Simulation summary

free-standing pristine monolayer h-BN (in a periodic sheet of 72 atoms) was studied in HSE06-D3(BJ) on r2SCAN+rVV10 geometries, where its calculated gap between the filled and empty levels at Γ equals 5.65 eV.